With GW (G0W0 from PBE), we obtain for cubic perovskite potassium tantalate (-1% equibiaxial strain in (001)) a theoretical band gap of 3.43 eV. In experiments on unstrained KTaO3 (perovskite, Pm-3m), the band gap is 3.5 eV.